## one scandium atom on free-standing monolayer 1H-WSe2 with oxygen in place of one selenium of the upper face
r²SCAN+rVV10 results
remark: not checked against measurements
barrier to pass through the sheet from where it lands (from above): 2.98 eV
barrier to pass through the sheet from where it lands (from below): 1.47 eV

## one Sr adatom on free-standing monolayer 1H-MoS2 with one Mo replaced by Re
rev-vdW-DF2 on r²SCAN+rVV10 geometries results
remark: not checked against measurements
barrier to pass through the sheet from where it lands: 7.44 eV

## Sr adatom on a free-standing 1T-HfSe2 monolayer containing a single top-layer Se vacancy
RPBE on r²SCAN+rVV10 geometries results
remark: not checked against measurements; may not be converged; assumes that the spin changes freely
barrier to pass through the sheet from where it lands (from above): 3.16 eV
barrier to pass through the sheet from where it lands (from below): 2.82 eV

## one W adatom on free-standing monolayer 1H-MoS2 with one Mo replaced by Nb
HSE06+rVV10 on r²SCAN+rVV10 geometries results
remark: not checked against measurements; the path crosses beside the opening; a trap on the path costs more to leave; assumes that the spin changes freely
barrier to pass through the sheet from where it lands: 1.28 eV

## one Zr atom on free-standing monolayer 1T-HfSe2 with one Se vacancy in the upper face
HSE06+rVV10 on r²SCAN+rVV10 geometries results
remark: not checked against measurements; may not be converged; a trap on the path costs more to leave; from below, a trap on the path costs more to leave; assumes that the spin changes freely
barrier to pass through the sheet from where it lands (from above): 1.92 eV
barrier to pass through the sheet from where it lands (from below): 2.10 eV

## one Y adatom on free-standing monolayer 1H-MoS2 with one Mo replaced by Nb
RPBE on r²SCAN+rVV10 geometries results
remark: not checked against measurements; assumes that the spin changes freely
barrier to pass through the sheet from where it lands: 6.03 eV

## one F atom on an unsupported h-BN monolayer with a 21.8° misorientation tilt boundary of five- and seven-membered rings bearing B–B bonds, the relaxed defect's faces differ, one named the top side
rev-vdW-DF2 on r²SCAN+rVV10 geometries results
remark: r2SCAN+rVV10 missed the one such barrier measured; bonds of the sheet break open; partly strain, at r2SCAN+rVV10's lattice constant
barrier to pass through the sheet from where it lands (from above): 3.32 eV
barrier to pass through the sheet from where it lands (from below): 2.86 eV
energy relative to the free atom (at the transition state for passing through): -0.19 eV
energy relative to ½ F2 (at the transition state for passing through): 0.99 eV
energy relative to an adatom on the pristine sheet (at the transition state for passing through): 1.89 eV

## single Zn atom on freestanding 1H-MoTe2 monolayer with one Te vacancy in the top Te layer
HSE06+rVV10 on r²SCAN+rVV10 geometries results
remark: not checked against measurements; assumes that the spin changes freely
barrier to pass through the sheet from where it lands (from above): 3.18 eV
barrier to pass through the sheet from where it lands (from below): 1.26 eV